transition-state theory on rev-vdW-DF2//r²SCAN+rVV10 (no better than guessing on published processes) gives the initial uptake of MoCl5 after the inhibitor 1,3-dimethylimidazol-2-ylidene (100 Pa; a full layer wherever it stays) on clean molybdenum (110) versus OH-terminated amorphous SiO2 (4.1 OH/nm²) (precursor supplied at 10 Pa) (remark: this method missed its lab check on sticking probabilities; first steps on ideal surfaces, not a film's selectivity; one patch of a glass that a learned potential made; the limits are for a further step that takes 1 s or no time; the slab has a lower form; this approach missed its lab check on selectivity; uptake on Mo(110) may be too high; uptake on SiO2 may be too low) a lower limit of the common logarithm of the Mo(110)-to-SiO2 uptake-rate ratio at 550 °C of -3.4 and an orders of magnitude by which uptake on Mo(110) is faster than on SiO2 at 550 °C, upper limit of 2.8.